| crystal | symmetry | theory | bulk modulus K [GPa] |
|---|---|---|---|
| PdAu2Zn6 | C2/m, monoclinic | PET-MAD-S 1.6 (machine-learned potential) | 99 |
| Mo2SeTe3 | Cm | rVV10 | 41 |
| SrTiSn3 | P63/mmc, hexagonal | DFT (PBEsol) | 62 |
| LaZnSi | I41md, tetragonal | PET-MAD-S 1.6 (machine-learned potential) | 60 |
| Mg4Zn3O7 | Imm2, orthorhombic | DFT (PBEsol) | 170 |
| Na2Nb2Se3S | P3m1, trigonal | PET-OMAD-S (machine-learned potential) | 67 |
| BaSr2Sc2O6 | I4/mmm, tetragonal | SevenNet-l3i5 (machine-learned potential) | 96 |
| Co2Cu2Ni | C2/m, monoclinic | DFT (PBEsol) | 204 |
| CuCdAlS3 | Cm, monoclinic | PET-OMAD-S (machine-learned potential) | 75 |
| PtSnNb2S8 | Pm, monoclinic | rVV10 | 43 |
| Zn2SnGeAs4 | I-4, tetragonal | SOGGA11 | 66 |
| Al3GaSb2As2 | Amm2 | DFT (PBEsol) | 56 |